| crystal | case | method | remark | Bader net atomic charge of the reacting Zn at the saddle point [e] | Bader net atomic charge of the reacting N at the saddle point [e] | Bader net atomic charge of the reacting Mo at the saddle point [e] | Bader net atomic charge of the reacting Cl at the saddle point [e] |
|---|---|---|---|---|---|---|---|
| hydroxyl-covered wurtzite ZnO(0001) (bridging OH coverage 5.6 nm⁻²) | reaction [C6H6N]* + MoO2Cl2 → Cl* + [C6H6N]MoO2Cl at a full inhibitor layer of aniline (bound by aniline + OH* → C6H6N* + H2O; 4.9 per nm²), less one molecule per cell,, 1.44 nm² supercell | r2SCAN+rVV10 | an unconfirmed saddle; the polar slab has an unscreened field | 1.26 | -1.27 | 2.55 | -0.65 |